Computed values

crystal	case	theory	remark	ΔG of the product complex vs. separated reactants (25 °C) [kJ/mol]
the aqueous cleavage of the Si-N bond of Si(NH2)3-NH2 (a cluster model of silicon nitride) by F⁻	3 further explicit waters, etchant at 1 mol/L, associative path	LC-ωPBE-D3(BJ)/SMD//B3LYP-D4	this method missed its lab check	6.8
wet-chemical scission of the zirconium silicate model compound Zr(OH)<sub>3</sub>–OSi(OH)<sub>3</sub> at its Zr–O linkage by HF combined with H<sub>3</sub>O⁺ in aqueous medium	explicit solvation by 3 extra waters, 1 molar etchant in preassociated form, bond from metal to entering group formed first	LC-ωPBE-D3(BJ)/SMD//B3LYP-D4	this method missed its lab check; includes the metal's uptake of water; the metal may hold too few waters; forms with a further bridge, which can be much lower, were left out	-79.8
aqueous cleavage of the Si-O bond of Si(OH)2-O in the ring Si(OH)2O(Si(OH)2O)3 (a cluster model of SiO2) by water	+3 explicit H2O, pure H2O, associative	ωB97M-V/C-PCM//B3LYP-D4	this method missed its lab check	8.2
aqueous cleavage of the Si-Si bond of Si(OH)-Si across the dimer of a nine-atom cage cut from Si(100) and capped with H (a cluster model of silicon) by F⁻	plus 3 explicit H2O, etchant conc. 1 M, proceeding associatively	ωB97M-V/C-PCM//B3LYP-D4	this method missed its lab check	-59.6
Si–Si cleavage step in silicon wet etching by aqueous HF with H<sub>3</sub>O⁺ (cluster model Si(SiH<sub>3</sub>)<sub>2</sub>(OH)-SiH<sub>3</sub>)	1 M pre-complexed etchant, +3 explicit H2O, associative route	LC-ωPBE-D3(BJ)/SMD//B3LYP-D4	this method missed its lab check; a structure keeps a stray imaginary mode	-73.5
F⁻ attack on a Ge(SiH<sub>3</sub>)(OH)<sub>2</sub>-SiH<sub>3</sub> cluster representing SiGe with Ge–Si bond rupture in aqueous medium	plus 2 explicit H2O, etchant conc. 1 M, proceeding associatively	ωB97M-V/SMD//B3LYP-D4	this method missed its lab check	-19.9
wet-chemical scission of the hafnium silicate model compound Hf(OH)<sub>3</sub>–OSi(OH)<sub>3</sub> at its Hf–O linkage by HF combined with H<sub>3</sub>O⁺ in aqueous medium	explicit solvation by 3 extra waters, 1 molar etchant in preassociated form, bond from metal to entering group formed first	LC-ωPBE-D3(BJ)/SMD//B3LYP-D4	this method missed its lab check; includes the metal's uptake of water; the metal may hold too few waters; forms with a further bridge, which can be much lower, were left out	-93.9
aqueous AlF<sub>2</sub>(H<sub>2</sub>O)-OAl(OH)<sub>2</sub>(H<sub>2</sub>O) + HF<sub>2</sub>⁻ reaction (Al–O cleavage, Al<sub>2</sub>O<sub>3</sub> cluster model)	extra explicit waters: 3, etchant: 1 M, path: new group binds to the metal first	PBE0-D3(BJ)/SMD//B3LYP-D4	this method missed its lab check; includes the metal's uptake of water; the metal may hold too few waters; forms with a further bridge, which can be much lower, were left out	-48.6
Ge–H bond-breaking reaction between the OH⁻ anion and the Ge model cluster GeH(GeH<sub>3</sub>)(OH)-H with water as solvent	plus 3 explicit H2O, etchant conc. 1 M, proceeding associatively	r2SCAN-D4/SMD//B3LYP-D4	this method missed its lab check	-6.8
aqueous reaction of OH⁻ and N(CH<sub>3</sub>)<sub>4</sub>⁺ with Si(NHSiH<sub>3</sub>)<sub>3</sub>-NH<sub>2</sub> (a model cluster for Si3N4) that breaks the Si–N bond	1 M pre-complexed etchant, +3 explicit H2O, associative route	ωB97M-V/SMD//B3LYP-D4	this method missed its lab check	-59.7
aqueous cleavage of the Si-Si bond of SiH-Si at a corner of a ten-atom cage cut from silicon and capped with H, as on a (111) face (a cluster model of silicon) by F⁻	plus 3 explicit H2O, etchant conc. 1 M, proceeding associatively	PBE0-D3(BJ)/SMD//B3LYP-D4	this method missed its lab check	26.9
the aqueous cleavage of the In-P bond of In(OH)2(H2O)-PH2 (a cluster model of InP) by HF	no further explicit waters, etchant at 1 mol/L, a path on which the metal first binds the new group	r2SCAN-D4/SMD//B3LYP-D4	this method missed its lab check; includes the metal's uptake of water; the metal may hold too few waters	2.0
F⁻ attack on a Sn(OH)<sub>3</sub>-OSn(OH)<sub>3</sub> cluster representing SnO<sub>2</sub> with Sn–O bond rupture in aqueous medium	extra explicit waters: 4, etchant: 1 M, path: new group binds to the metal first	r2SCAN-D4/SMD//B3LYP-D4	this method missed its lab check; includes the metal's uptake of water; the metal may hold too few waters; forms with a further bridge, which can be much lower, were left out	-97.4
the aqueous cleavage of the Si-Si bond of SiH(SiH3)(OH)-SiH3 (a cluster model of silicon) by OH⁻	3 further explicit waters, etchant at 1 mol/L, associative path	LC-ωPBE-D3(BJ)/SMD//B3LYP-D4	this method missed its lab check	-87.7
aqueous cleavage of the Al-N bond of Al(OH)2(H2O)-NHAl(OH)2(H2O) (a cluster model of AlN) by H2O2 (keeping its O-O bond)	extra explicit waters: 3, etchant: 1 M, path: new group binds to the metal first	ωB97M-V/C-PCM//B3LYP-D4	this method missed its lab check; includes the metal's uptake of water; the metal may hold too few waters; forms with a further bridge, which can be much lower, were left out	-25.3
aqueous cleavage of the B-N bond of B(OH)2-NHB(NH2)2 (a cluster model of boron nitride) by OH⁻	plus 3 explicit H2O, etchant conc. 1 M, proceeding associatively	LC-ωPBE-D3(BJ)/SMD//B3LYP-D4	this method missed its lab check	-16.9
HCl attack on an Al(OH)<sub>2</sub>(H<sub>2</sub>O)-SbH<sub>2</sub> cluster representing AlSb with Al–Sb bond rupture in aqueous medium	explicit solvation by 3 extra waters, 1 molar etchant in preassociated form, bond from metal to entering group formed first	LC-ωPBE-D3(BJ)/SMD//B3LYP-D4	this method missed its lab check; includes the metal's uptake of water; the metal may hold too few waters	-87.2
aqueous Si(OH)<sub>3</sub>-GeH<sub>3</sub> + OH⁻ reaction (Si–Ge cleavage, SiGe cluster model)	plus 3 explicit H2O, etchant conc. 1 M, proceeding associatively	r2SCAN-D4/SMD//B3LYP-D4	this method missed its lab check	-102.4
reaction Si(OH)<sub>2</sub>F-OSiH<sub>3</sub> + HF + CH3COOH (aq, Si-O cleavage, SiO<sub>2</sub> cluster model)	1 M pre-complexed etchant, +3 explicit H2O, associative route	r2SCAN-D4/SMD//B3LYP-D4	this method missed its lab check	10.1
the aqueous cleavage of the Si-O bond of Si(OSiH3)2(OH)-OSiH3 (a cluster model of SiO2) by water (helped by H2PO4⁻)	3 further explicit waters, etchant at 1 mol/L, associative path	ωB97M-V/C-PCM//B3LYP-D4	this method missed its lab check	31.5
reaction Si(OSiH<sub>3</sub>)F<sub>2</sub>-OSiH<sub>3</sub> + HF + HCl (aq, Si-O cleavage, SiO<sub>2</sub> cluster model)	1 M pre-complexed etchant, +3 explicit H2O, associative route	r2SCAN-D4/SMD//B3LYP-D4	this method missed its lab check	33.5
Si-N bond breaking by F⁻ (aqueous, SiO_xN_y cluster model Si(NHSiH<sub>3</sub>)(OSiH<sub>3</sub>)(OH)-NHSiH<sub>3</sub>)	plus 3 explicit H2O, etchant conc. 1 M, proceeding associatively	ωB97M-V/SMD//B3LYP-D4	this method missed its lab check	-1.8
aqueous Ge(OH)<sub>3</sub>-SiH<sub>3</sub> + HF<sub>2</sub>⁻ reaction (Ge–Si cleavage, SiGe cluster model)	plus 3 explicit H2O, etchant conc. 1 M, proceeding associatively	ωB97M-V/C-PCM//B3LYP-D4	this method missed its lab check	-8.7
ethylenediamine-mediated aqueous-phase reaction of H2O with the silicon cluster model Si(SiH<sub>3</sub>)<sub>2</sub>(OH)-SiH<sub>3</sub> that breaks the Si–Si bond	plus 3 explicit H2O, etchant conc. 1 M, proceeding associatively	ωB97M-V/C-PCM//B3LYP-D4	this method missed its lab check	-78.0